Computed values

SrIr2In2 (I4/mmm)
functional: DFT (PBEsol)
C33: 176.4 GPa
C44: 33.81 GPa
free-carrier plasma energy averaged over all directions: 4.323 eV
bare in-plane plasma frequency ωp,ab: 4.046 eV
Drude plasma energy ħω_p along the c axis: 4.828 eV
mean ρ0 × λ over crystal directions: 17.04 10⁻¹⁶ Ω m²

TiIr4Al5 (P4/mmm)
functional: DFT (PBEsol)
C33: 227.8 GPa
C44: 136.2 GPa
Poisson's ratio νH in the Hill approximation: 0.272
longitudinal acoustic velocity (polycrystalline average): 5.465 km s⁻¹
transverse wave speed cT in a polycrystalline solid: 3.059 km s⁻¹
Debye temperature from elastic wave velocities: 421.8 K